Calculated properties

[LAK] trigonal Cd4Zn2SSe5 (P3m1), biaxial ε_∥ = -0.5%, (0001) plane: harmonic mean of the directional hole effective masses = 0.430 m₀
[DFT (PBE)] hessite (Ag2Te), +1.6% biaxial strain parallel to (010), zero out-of-plane strain: calculated E_gap = 0.0 eV; vs lab value: unstrained Ag2Te (P21/c): band gap = 0.02 eV
[DFT (PBEsol)] fcc Ag: mean carrier speed at the Fermi energy = 14.11 10⁵ m/s, Voigt–Reuss–Hill shear modulus = 35.36 GPa, Young's modulus E in the Hill approximation = 96.62 GPa, C11 = 145.3 GPa, C12 = 107.8 GPa, C44 = 53.93 GPa; vs lab value: shear modulus = 28 GPa (single crystal), Young's modulus = 75.8 GPa (fcc, average), C11 = 124 GPa (A1, single crystal, 298 K, adiabatic), C12 = 89.7 GPa (single crystal, 293 K, isothermal), C44 = 45.5 GPa (cubic, single crystal, 298 K, adiabatic)
[SevenNet-0 (machine-learned potential)] LaRuSi (P4/nmm), -3% biaxial strain in the (001) plane (remark: without LO-TO splitting): highest phonon wavenumber at q = 0 (without LO–TO splitting) = 321 cm-1
[DFT (PBE)] rhombohedral LaLuAl2O6 (R32): formation energy = -3.3 eV/atom
[DFT (PBE)] orthorhombic ZrV3Si8 (C222): electronic density of states near the Fermi level (within about 0.4 eV) = 0.414 states/eV per atom
[DFT-LDA] rhombohedral Ti4MoC2N3 (R3m): cell volume per atom = 9 Å^3/atom
[PBE+D3(BJ)] trigonal PbZnI4 (P3m1): harmonic mean of the directional hole effective masses = 0.797 m₀
[DFT-LDA] monoclinic ordered CoPdSi1.5Ge0.5 (Pm) (remark: doubtful: it includes the strain energy of another functional's geometry): formation energy = -0.5 eV/atom
[DFT (PBEsol)] monoclinic TiPtPd2Si4 (Pm): a = 5.540 Å, b-axis lattice constant = 3.465 Å, lattice parameter c = 6.213 Å, ρ_calc = 7.911 g/cc, average nearest-neighbor distance ⟨d_NN⟩ = 2.457 Å, angle β between the conventional lattice vectors a and c = 90.16 deg
[DFT (PBE)] ZrTi3O8 (Cm), +2.4% biaxial strain in the (100) plane, other dimensions held: calculated direct gap E_g,dir = 2.832 eV
[PET-OMat-S (machine-learned potential)] monoclinic ordered Ta2.5Nb2.5Ge3 (Cm), shear strain of +1.2% between the [010] and [100] directions: E_strain = 0.980 meV atom⁻¹, τ_shear = 1.548 GPa